According to PBE+D3(BJ), BiAlPAs (P3m1) has a softest optical mode frequency at q = 0 (negative if unstable) of 29.56 cm⁻¹.
At the DFT (r2SCAN) level, AlSnTe2 (P4/mmm) (lattice parameters set to InSnTe2 values) shows a softest optical mode frequency at q = 0 (negative if unstable) of -89.56 cm⁻¹.
At the MACE-MPA-0 (machine-learned potential) level, ordered Hg1.5Zn1.5Ga (Amm2) shows a softest optical mode frequency at q = 0 (negative if unstable) of -29.47 cm⁻¹.
According to MACE-MPA-0 (machine-learned potential), SrLaInO4 (I4mm) has a softest optical mode frequency at q = 0 (negative if unstable) of -103.7 cm⁻¹.